DFT results

trigonal AlSiTe₃ in P-31m was studied in r2SCAN+rVV10, where its lowest zone-center optical phonon frequency (negative if imaginary) equals 68.86 1/cm.

MoNi3 in R-3m was studied in GGA-PBEsol, where its lowest zone-center optical phonon frequency (negative if imaginary) equals 100.4 1/cm.

monoclinic In₄As₂NP in Cm (under an applied pressure of 1 GPa) was studied in PET-MAD-S 1.6 (machine-learned potential), where its lowest zone-center optical phonon frequency (negative if imaginary) equals 43.12 1/cm.

Within GGA-PBEsol, cubic Nb₃WO₈ in Pm-3m is found to have a lowest zone-center optical phonon frequency (negative if imaginary) of -161.3 1/cm.

orthorhombic Mn₄Zn₃GaSi₄ in Amm2 was studied in PET-OMat-S (machine-learned potential), where its lowest zone-center optical phonon frequency (negative if imaginary) equals 100.4 1/cm.

cubic RbRaF₆ in Pm-3 (uniaxial [001] strain of -1%) was studied in PET-MAD-S 1.6 (machine-learned potential), where its lowest zone-center optical phonon frequency (negative if imaginary) equals 97.58 1/cm.

tetragonal CaCu₂GeSi in I4mm was studied in GGA-PBEsol, where its lowest zone-center optical phonon frequency (negative if imaginary) equals 82.26 1/cm, its phonon-limited basal-plane resistivity at room temperature equals 10.77 μΩ·cm, its phonon contribution to the c-axis resistivity at room temperature equals 6.813 μΩ·cm, its electron-phonon coupling strength λ equals 0.279 and its conduction-electron mean free path at room temperature equals 13.71 nm.

tetragonal Pd₅ZnAs in P4/mmm (constrained to the Pd₅ZnP lattice) was studied in HSE06, where its lowest zone-center optical phonon frequency (negative if imaginary) equals 93.42 1/cm.

epsilon-FeSi-type nickel monosilicide (biaxially strained by -1% in the (001) plane) was studied in GGA-PBEsol, where its lowest zone-center optical phonon frequency (negative if imaginary) equals 103.9 1/cm.

Within GGA-PBEsol, tetragonal Al₂PSb in I-42d is found to have a lowest zone-center optical phonon frequency (negative if imaginary) of 79.10 1/cm, a Tr(κ_L)/3 at room temperature of 25.06 W/(m·K), a basal-plane (⊥ c) lattice thermal conductivity at room temperature of 25.96 W/(m·K), a c-axis lattice thermal conductivity at room temperature of 23.26 W/(m·K) and a directionally averaged lattice thermal conductivity at room temperature without isotope scattering of 25.33 W/(m·K).

orthorhombic Ga₂SeTe₂ in Imm2 (biaxially strained by +2% in the (001) plane) was studied in r²SCAN, where its lowest zone-center optical phonon frequency (negative if imaginary) equals 50.55 1/cm, its average high-frequency dielectric constant equals 8.168 and its static refractive index n(0) averaged over directions equals 2.858.

Within GGA-PBEsol, tetragonal Cs₂RuClBr₅ in I4mm is found to have a lowest zone-center optical phonon frequency (negative if imaginary) of 39.43 1/cm.

Within SevenNet-0 (machine-learned potential), rhombohedral Ce₂Rh in R-3m (remark: doubtful: it relaxed to a cell whose proportions differ from the given one's by over 8%) is found to have a lowest zone-center optical phonon frequency (negative if imaginary) of 48.98 1/cm.

L12 tantalum trialuminide was studied in HSE06, where its lowest zone-center optical phonon frequency (negative if imaginary) equals 197.5 1/cm.

cubic Rh₂CuV in Fm-3m was studied in HSE06, where its lowest zone-center optical phonon frequency (negative if imaginary) equals 184.3 1/cm.

orthorhombic Zn₃S₂Se in Cmc2₁ was studied in GGA-PBEsol, where its lowest zone-center optical phonon frequency (negative if imaginary) equals 61.76 1/cm.